Calculated properties

r2SCAN with spin–orbit coupling run on Ra3MgNb2O9 [P-3m1, #164] finished: SOC-induced valence-band spin splitting = 0.00 meV, valence-band spin-splitting coefficient α = 0.00 eV Å, CB spin splitting = 0.00 meV, spin-splitting strength α in the conduction band = 0.00 eV Å
r2SCAN with spin–orbit coupling run on Fr5IBr4 [Immm] finished: SOC-induced valence-band spin splitting = 0.00 meV, valence-band spin-splitting coefficient α = 0.00 eV Å, CB spin splitting = 0.00 meV, spin-splitting strength α in the conduction band = 0.00 eV Å
r2SCAN with spin–orbit coupling run on RaReH9 [P63/mmc, #194] finished: SOC-induced valence-band spin splitting = 0.00 meV, valence-band spin-splitting coefficient α = 0.00 eV Å, CB spin splitting = 0.00 meV, spin-splitting strength α in the conduction band = 0.00 eV Å
r2SCAN with spin–orbit coupling run on CdGeP2 chalcopyrite finished: SOC-induced valence-band spin splitting = 0.00 meV, CB spin splitting = 0.00 meV
r2SCAN with spin–orbit coupling run on PtGeSe [P213] finished: SOC-induced valence-band spin splitting = 61 meV, CB spin splitting = 22 meV
r2SCAN with spin–orbit coupling run on Rb2TlRhBr6 [Fm-3m, #225] finished: SOC-induced valence-band spin splitting = 0.00 meV, valence-band spin-splitting coefficient α = 0.00 eV Å, CB spin splitting = 0.00 meV, spin-splitting strength α in the conduction band = 0.00 eV Å
r2SCAN with spin–orbit coupling run on chalcopyrite-type LiPN2 finished: SOC-induced valence-band spin splitting = 0.00 meV, CB spin splitting = 0.00 meV
r2SCAN with spin–orbit coupling run on Tl5Br2Cl3 [C2/m] finished: SOC-induced valence-band spin splitting = 0.00 meV, valence-band spin-splitting coefficient α = 0.00 eV Å, CB spin splitting = 0.00 meV, spin-splitting strength α in the conduction band = 0.00 eV Å
r2SCAN with spin–orbit coupling run on CH3N2ORb [Pbca, #61] finished: SOC-induced valence-band spin splitting = 0.00 meV, valence-band spin-splitting coefficient α = 0.00 eV Å, CB spin splitting = 0.00 meV, spin-splitting strength α in the conduction band = 0.00 eV Å
r2SCAN with spin–orbit coupling run on C5H5AlBr3N [P21/c, #14] finished: SOC-induced valence-band spin splitting = 0.00 meV, valence-band spin-splitting coefficient α = 0.00 eV Å, CB spin splitting = 0.00 meV, spin-splitting strength α in the conduction band = 0.00 eV Å
r2SCAN with spin–orbit coupling run on RbTa(AsO4)2 [C2/m, #12] finished: SOC-induced valence-band spin splitting = 0.00 meV, valence-band spin-splitting coefficient α = 0.00 eV Å, CB spin splitting = 0.00 meV, spin-splitting strength α in the conduction band = 0.00 eV Å
r2SCAN with spin–orbit coupling run on Cs2CdCr4O14·2H2O [P-1, #2] finished: SOC-induced valence-band spin splitting = 0.00 meV, valence-band spin-splitting coefficient α = 0.00 eV Å, CB spin splitting = 0.00 meV, spin-splitting strength α in the conduction band = 0.00 eV Å
r2SCAN with spin–orbit coupling run on Sn(SCN)2 [P-1, #2] finished: SOC-induced valence-band spin splitting = 0.00 meV, valence-band spin-splitting coefficient α = 0.00 eV Å, CB spin splitting = 0.00 meV, spin-splitting strength α in the conduction band = 0.00 eV Å
r2SCAN with spin–orbit coupling run on Ca10(PO4)6Te [P-3, #147] finished: SOC-induced valence-band spin splitting = 0.00 meV, valence-band spin-splitting coefficient α = 0.00 eV Å, CB spin splitting = 0.00 meV, spin-splitting strength α in the conduction band = 0.00 eV Å
r2SCAN with spin–orbit coupling run on K4InCl5 [C2/m] finished: SOC-induced valence-band spin splitting = 0.00 meV, valence-band spin-splitting coefficient α = 0.00 eV Å, CB spin splitting = 0.00 meV, spin-splitting strength α in the conduction band = 0.00 eV Å
r2SCAN with spin–orbit coupling run on LaAg5S4 [C2/m, #12] finished: SOC-induced valence-band spin splitting = 0.00 meV, valence-band spin-splitting coefficient α = 0.00 eV Å, CB spin splitting = 0.00 meV, spin-splitting strength α in the conduction band = 0.00 eV Å